Computed values

According to hybrid DFT (HSE06), Cs2KSnOF5 [I4mm] (-1.6% uniaxial strain along [110]) has a mean transverse strain of 0.441 %.

According to r2SCAN+D3(BJ), Bi₈Te₃ [R-3m] (-2% uniaxial strain along [0001]) has a mean transverse strain of 0.514 %.

At the DFT-PBEsol level, Fe₂Co₃Pt [P-3m1] (-1.2% uniaxial strain along [0001]) shows a mean transverse strain of 0.258 %.

According to DFT (r2SCAN), W₃Ti₂Si₂C₇ [R3m] (-1% uniaxial strain along [0001]) has a mean transverse strain of 0.331 %.

According to DFT (r2SCAN), CoPdAu₂In [P3m1] (-2% uniaxial strain along [0001]) has a mean transverse strain of 0.695 %.

At the DFT-PBEsol level, NaBiS₂ [I4₁/amd] (+0.5% uniaxial strain along [110]) shows a mean transverse strain of -0.163 %.

At the hybrid DFT (HSE06) level, C₄H₇I₂NTe₂ [Cc] (+3.6% uniaxial strain along [001]) shows a mean transverse strain of -0.257 %.

At the DFT (r2SCAN) level, 1T-PdSe₂ [P-3m1] (+1.2% uniaxial strain along [0001]) shows a mean transverse strain of -0.190 %.

At the DFT (r2SCAN) level, Ta₂Cr [I4/mmm] (-0.5% uniaxial strain along [110]) shows a mean transverse strain of 0.221 %.

At the DFT (r2SCAN) level, Y₄HfRh₅ [P4/mmm] (+1% uniaxial strain along [001]) shows a mean transverse strain of -0.275 %.

At the DFT (r2SCAN) level, TiCo₂As₂ [P-3m1] (+1% uniaxial strain along [1-100]) shows a mean transverse strain of -0.358 %.

According to HSE06+D3, TiSn₂S₃Se₃ [R3] (+1% uniaxial strain along [11-20]) has a mean transverse strain of -0.310 %.

At the DFT (r2SCAN) level, MgHf₃N₄ [I4/mmm] (+1.5% uniaxial strain along [001]) shows a mean transverse strain of -0.244 %.

At the DFT (r2SCAN) level, Sc4Fe [I4/m] (+3% uniaxial strain along [001]) shows a mean transverse strain of -0.903 %.

According to HSE06+D3, Li2TeCl6 [P-31m] (+4.5% uniaxial strain along [1-100]) has a mean transverse strain of -0.958 %.

At the hybrid DFT (HSE06) level, K₄Na₂SbBi [P-6m2] (-3.6% uniaxial strain along [1-100]) shows a mean transverse strain of 0.868 %.

At the DFT (r2SCAN) level, ordered InP₀.₂₅Sb₀.₇₅ [R3m] (-0.75% uniaxial strain along [0001]) shows a mean transverse strain of 0.178 %.

According to DFT-PBEsol, CoPt₂Ni₅ [I4/mmm] (-1.5% uniaxial strain along [001]) has a mean transverse strain of 0.576 %.

According to DFT-PBEsol, AgAlGeS₄ [I-4] (-1% uniaxial strain along [001]) has a mean transverse strain of 0.471 %.

At the DFT (r2SCAN) level, Fe₄Ni₃ [I4/mmm] (-3.6% uniaxial strain along [001]) shows a mean transverse strain of 1.471 %.

At the r2SCAN+D3(BJ) level, Bi₃Se₄ [R-3m] (+1% uniaxial strain along [0001]) shows a mean transverse strain of -0.198 %.

According to hybrid DFT (HSE06), 2H-ScCuO₂ [P6₃/mmc] (+0.75% uniaxial strain along [0001]) has a mean transverse strain of -0.235 %.

According to DFT (r2SCAN), Ti₂GaC [R3m] (-2% uniaxial strain along [1-100]) has a mean transverse strain of 0.375 %.

According to DFT (r2SCAN), CdTl₄P₄Se [R3m] (+2.4% uniaxial strain along [1-100]) has a mean transverse strain of -0.668 %.